1. alpha-alumina, Mg-on-Al substitution, charge 0, spin 1/2, about C1 symmetry, nucleus: O with 3 Al at 1.81 to 1.93 Å and 1 Mg at 1.94 Å, 2.95 Å from the atom with the most spin: r²SCAN on HSE06 geometries ¹⁷O quadrupole coupling constant 2.49 MHz, atomic spin population (Voronoi partitioning) 0.026 electrons
2. the reaction acac* + CH3CH2OH* → Hacac* + CH3CH2O* on Ni(111), Hacac: acetylacetone (enol), acac: acetylacetonate: RPBE//rev-vdW-DF2 (remark: not checked against measurements) surface reaction energy ΔE, each adsorbate in its own cell -0.07 eV
3. clean Mo(110) surface, trimethylgallium adsorbed on a full inhibitor layer of butanethiol (bound by BuSH → C4H9S* + ½ H2; 5.9 per nm²), surface cell area 1.54 nm²: rev-vdW-DF2//r²SCAN+rVV10 (remark: not checked against measurements) adsorption energy for molecular (undissociated) adsorption, negative if favorable -0.35 eV
4. monocation [Zn(C2H4NO2)(H2O)4]⁺ in water solution, octahedral, singlet, ligand bound by 1 amine N and 1 carboxyl O; ligand, in any protonation state: glycinate: B3LYP-D4/C-PCM with no outer waters length of the O–H bond to the most positive H atom 0.971 Å, ZPE 438.4 kJ/mol, Zn coordination number 6
5. tantalum (Im-3m, #229), exchange of a solute W atom with a neighboring Ta vacancy, jump distance 2.86 Å, fractional displacement (0.5, 0.5, 0.5): PBEsol (remark: not checked against measurements) forward hop barrier 1.07 eV
6. hydroxylated MgO(111), with 13.1 bridging OH per nm², surface Mg atom (bonded to 5 O, and to F of the adsorbate; 1.1 Å below the adsorbate-free surface's top heavy atom; one of 3 alike) beside reacted HF (split into F (on Mg) and H2O (with OH from the slab, with no bond to the surface)), coverage 1.09 per nm²: HSE06 ΔSCF on r²SCAN+rVV10 geometries (remark: its lab check passed, but had no case like this; other products may be lower) Mg 2p3/2 CLS relative to the substrate component 0.31 eV
7. C in place of one Si atom in the top plane of the Ni/Si-terminated NiSi(111) surface, axes b < a < c, C relaxes off the site: RPBE on rescaled rev-vdW-DF2 geometries (remark: the same calculation in rev-vdW-DF2 missed its lab check on pure metals) substitution energy of C for Si (C referenced to gas-phase CH4 minus 2 H2, Si to solid Si) 3.54 eV, segregation energy relative to the equivalent site 4.9 Å below the surface (negative if this site is favored) -1.09 eV
8. Ta(NtBu)(NEt2)3 adsorbed on bare Cu(111), molecularly adsorbed at 0.67 per nm²: r²SCAN+rVV10 net atoms-in-molecules (Bader) charge on the adsorbate -0.01 e, ΔWF on adsorption -0.99 eV
9. 4H-silicon carbide (P63mc, #186), antisite Si on the C sublattice, minimum-energy configuration at every charge state: r2SCAN (remark: not checked against measurements) V_rel (q = 0) 15.8 Å3, rate of change of formation energy with (001) in-plane biaxial tensile strain at charge 0 -405 meV/%, dE_f/dε (uniaxial stress ∥ [100], tensile ε > 0, q = 0) -162 meV/%
10. 12.5 cat.% Ce-doped tetragonal ZrO2 (P42/nmc), dopants filling adjacent cation planes in turn normal to the polar-phase b axis, fully relaxed Zr28Ce4O64 supercell: HSE06 (remark: the same calculation in r2SCAN+rVV10 missed its lab check) orientationally averaged static dielectric constant, clamped cell 51.9, lowest principal static κ at fixed strain 20.5, intermediate principal component of the static permittivity tensor (clamped) 64.9, highest principal static relative permittivity at constant strain 70.3
11. a-SiO2 (4.1 OH/nm²), H2 adsorbed on a full inhibitor layer of (dimethylamino)trimethylsilane (bound by SiMe3(NMe2) + H* → SiC3H9* + C2H7N; 2.8 per nm²), surface cell area 1.45 nm²: r²SCAN+rVV10 (remark: one patch of a glass that a learned potential made; the slab has a lower form) change in surface dipole moment per simulation cell upon adsorption (positive when its positive end faces outward) 0.00 e Å, zero-point vibrational energy correction to E_ads 0.02 eV, ΔS_ads (harmonic, 250 °C, 1 bar) -42 J/(mol K)
12. Cu impurity at the Σ7 (21-30)[0001] symmetric tilt grain boundary in hexagonal close-packed Ru, areal solute density 1/0.61 nm⁻²: RPBE (remark: only its sign in r2SCAN was checked against measurements; the host has moments that may be an artifact) Rice-Wang strengthening energy per solute atom (positive = strengthening, negative = embrittling), solute in its most stable site on either fracture surface -0.91 eV
13. 4H-SiC/SiO2 heterostructure formed on the polar faces, C atom (bonded to 1 H at 1.11 Å and 3 Si at 1.90 to 1.91 Å; bonded to the added H; 3.6 Å into the 4H-SiC from the interface at the Si face (0001) of 4H-SiC) at interstitial H (charge +1; 4.5 Å into the 4H-SiC from the interface at the Si face (0001) of 4H-SiC) in a stack: PBEsol ΔSCF on HSE06 geometries (remark: atoms' shifts narrowly missed their lab check; one small model of the interface) C 1s core-level shift relative to the same atom in the defect-free structure 1.05 eV, C 1s core-level shift in the initial-state approximation, with respect to the same atom in the absence of the defect 1.07 eV, final-state relaxation contribution to the C 1s BE shift vs. the same atom with no defect -0.02 eV
14. gas-phase dissociation YH(NHMe)2 → YH(NHMe) + NHMe: B2GP-PLYP-D3(BJ)//ωB97X-D3(BJ) (remark: not checked against measurements) energy required to break the bond at T = 0 K 3.92 eV
15. alpha-silicon nitride, Mg-on-Si substitution, Wyckoff position 6c, coordinated by 4 N at an average distance of 1.73 Å: r²SCAN with HSE06 band edges + a polaron self-interaction correction (remark: the host's gap may be too narrow) (-1/-2) thermodynamic transition level above the valence band edge 1.90 eV, (-1/-2) thermodynamic transition level below the conduction band edge 4.23 eV
16. the gas-phase dissociative electron attachment e⁻ + Ti(MeCp)F3 → TiF3⁻ + MeCp: PBE0-D3(BJ)//ωB97X-D3(BJ) (remark: not checked against measurements) thermodynamic energy threshold E_thr at 0 K 2.17 eV
17. initially bare TiN(100), after adsorbing 16.8 O per nm², reaction O(g) → O(surface), 0.71 nm² cell: r²SCAN+rVV10 (remark: not checked against measurements; a rebuilt layer, which a real surface needn't reach; the slab may be too thin) mean energy of reaction for building up this coverage from zero -6.12 eV
18. a-HfO2 (6.7 OH/nm²), reaction OH* + AcOH → OAc* + H2O (AcOH = acetic acid), 10 Pa gas pressure, 1.19 nm² cell: transition-state theory on r²SCAN+rVV10 (remark: this method missed its lab check on sticking probabilities; one patch of a glass that a learned potential made; with estimated vibrations) log10 of the site-normalised net rate (s⁻¹) at 150 °C, parallel reactions not considered 4.5, log10 of the site-normalised net rate (s⁻¹) at 250 °C, parallel reactions not considered 4.5, log10 of the site-normalised net rate (s⁻¹) at 350 °C, parallel reactions not considered 4.4, log10 of the site-normalised net rate (s⁻¹) at 450 °C, parallel reactions not considered 4.4
19. gas-phase reaction ZnI2 + H2O → ZnI(OH) + HI: ωB97M-V//PBE0-D3(BJ) (remark: not checked against measurements) reaction enthalpy change, ΔH_rxn (298 K) 110.1 kJ/mol, reaction Gibbs energy, ΔrG, at T = 298 K and p = 1 bar 105 kJ/mol, reaction Gibbs energy, ΔrG, at T = 500 K and p = 1 bar 101 kJ/mol, reaction Gibbs energy, ΔrG, at T = 700 K and p = 1 bar 96 kJ/mol
20. amorphous oxide with a metal composition of In:Ga:Zn = 1:3:6, O atom (bonded to 2 Ga and 2 Zn at 1.92 to 2.01 Å), quenched, defect-free, sample ID 4: HSE06 on r²SCAN geometries (remark: such values missed their lab check; a learned potential made the glass) ¹⁷O quadrupolar coupling constant C_Q 3.02 MHz
21. (NH2 + H)/Si(100)-(2×1) (one pair per dimer, all NH2 on one side of the row), surface Si atom (bonded to 3 Si, and to F of the adsorbate; 2.9 Å below the adsorbate-free surface's top heavy atom; one of 2 alike) beside reacted ClF3 (split into Cl (on Si) and 3 × F (on Si)), adsorbed at an areal density of 0.85/nm²: r²SCAN on r²SCAN+rVV10 geometries (remark: other products may be lower) ground-state Bader charge of Si 0.69 e, Si Bader charge (core-hole state, incl. hole charge) -0.35 e
22. the second intermediate in the aqueous cleavage of the Si-O bond of Si(OSiH3)2F-OSiH3 (a cluster model of SiO2) by water (helped by H2PO4⁻), 3 further explicit waters, etchant at 1 mol/L, associative path; at this point: adduct: B3LYP-D4/C-PCM length of the Si–O bond to the leaving group 1.795 Å
23. rupture of the Si–N linkage upon H2F3⁻ attack on Si(NH2)2F–NHSiH3 (a molecular model of silicon nitride) in aqueous media, 3 extra explicit H2O, [etchant] = 1 M, associative pathway: ωB97M-V/C-PCM//B3LYP-D4 (remark: this method missed its lab check; probably overstates the barrier, as another protonated group would leave first; ωB97M-V's Si-N barriers are far below those from measured etch rates) Δ‡G at 25 °C (greatest increase from the reactants or any preceding local minimum) 50.3 kJ/mol, per-bond log10 TST rate (rate in s⁻¹) for 1 M etchant at T = 25 °C 4.0
24. aqueous half-reaction [RuF2(OH)2(H2O)2] + H⁺ + e⁻ ⇌ [RuF2(OH)(H2O)3]: ωB97M-V/C-PCM//B3LYP-D4 with no outer waters (remark: the same calculation in ωB97M-V/SMD missed its lab check) E⁰ vs. standard hydrogen electrode 0.86 V
25. gas-phase reaction Ge(NHtBu)4 → Ge(NHtBu)3 + NHtBu: PBE0-D3(BJ) Ge-N bond distance to the departing ligand in the reactant complex 1.836 Å, Wiberg-Mayer bond order to the leaving group (total) 0.84, k_rel (relaxed force constant) of the bond undergoing dissociation 307 N/m, q_Bader(LG), reactant (LG = leaving group) -0.55 e, De (frozen fragment geometries) 351 kJ/mol
26. gas-phase electron-impact dissociative ionization TeS + e⁻ → Te⁺ + S + 2e⁻: CCSD(T)//ωB97X-D3(BJ) (remark: not checked against measurements) thermodynamic energy threshold E_thr at 0 K 11.99 eV
27. gaseous SnH(NMe2)2, name: bis(dimethylamido)hydridotin: ωB97M-V//ωB97X-D3(BJ) (remark: not checked against measurements) adiabatic IP 6.32 eV, EA_vert 1.35 eV, adiabatic electron affinity 2.07 eV, vertical electron detachment energy of the anion 2.44 eV
28. Ni2Si2Y (I4/mmm, #139), monocrystalline, zero surface specularity, mean over crystallographic orientations: r²SCAN + a Boltzmann size-effect model (remark: not checked against measurements; its bulk resistivity comes from a calculation that missed its lab check) line resistivity at 295 K (5 nm CD, aspect ratio 1) 40.0 μΩ cm, line resistivity at 295 K (10 nm CD, aspect ratio 1) 28.9 μΩ cm, line resistivity at 295 K (20 nm CD, aspect ratio 1) 23.2 μΩ cm, line resistivity at 295 K (50 nm CD, aspect ratio 1) 19.9 μΩ cm
29. loss of one H atom from adsorbed AlH3F to the Al/Ir-terminated IrAl(110) surface, leaving AlH2F* and H*: optB88-vdW//rev-vdW-DF2 (remark: this method puts whole depositions too far uphill; a bond is so stretched that an adsorbate may be little more than its pieces) surface reaction energy ΔE, each adsorbate in its own cell -0.30 eV
30. single O_Co defect in the first atomic layer of CoSi2(110) (Co/Si termination), off-site relaxation of O: rev-vdW-DF2 (remark: this method missed its lab check on pure metals) ΔE_subst with H2O(g) → O + H2(g) as the O source and ferromagnetic Co(s) as the Co sink 0.18 eV, segregation energy relative to the equivalent site 3.8 Å below the surface (negative if this site is favored) -1.61 eV
31. gaseous RhOBr, name: bromooxorhodium: ωB97M-V//ωB97X-D3(BJ) energy change on structural relaxation of the anion after vertical electron attachment -0.61 eV
32. the gas-phase reaction PdMe2(PMe3)2 → PdMe(PMe3)2 + Me: CCSD(T)//PBE0-D3(BJ) (remark: not checked against measurements) bond dissociation enthalpy at 298 K 239.7 kJ/mol